{"compound": "PtAu₃", "space_group": "No. 47", "method": "GGA-PBEsol", "electron-phonon interaction constant lambda": 0.131, "electron mean free path λ (300 K) [nm]": 35.96}
{"compound": "A15 Zr₃Au", "space_group": "No. 223", "method": "OFR2", "density of electronic states g(E) within roughly 0.2 eV on either side of the Fermi level [states/eV per atom]": 1.012}
{"compound": "Ca2Ir2GaSi", "space_group": "P4mm", "method": "PET-MAD-S 1.6 (machine-learned potential)", "remark": "without LO-TO splitting", "highest optical phonon frequency at Γ [cm^-1]": 352}
{"compound": "Sn3SSe5", "space_group": "P3m1", "system": "at 2 GPa", "method": "rVV10", "lowest optical phonon frequency at Γ (imaginary shown as negative) [cm^-1]": 25.97}
{"compound": "ZrGa₂", "space_group": "No. 191", "system": "+1.5% [0001]/[112̄0] shear strain", "method": "HSE", "remark": "without LO-TO splitting", "highest optical phonon frequency at Γ [cm^-1]": 299}
{"compound": "ZrNiCu", "space_group": "No. 107", "method": "GGA-PBEsol", "C13 [GPa]": 115.6, "C33 [GPa]": 271.9, "C44 [GPa]": 50.93, "Poisson's ratio (Hill)": 0.344, "polycrystalline P-wave velocity [km s⁻¹]": 5.271, "polycrystalline shear wave velocity [km s⁻¹]": 2.573}
{"compound": "Ag₃SbSe₃", "space_group": "No. 161", "method": "PET-OMAD-S (machine-learned potential)", "remark": "doubtful: it relaxed to a cell whose proportions differ from the given one's by over 8%", "enthalpy of formation [eV atom⁻¹]": -0.08}
{"compound": "GaB₃N₃As", "space_group": "No. 160", "method": "r²SCAN", "average volume per atom [Å³ per atom]": 9.2}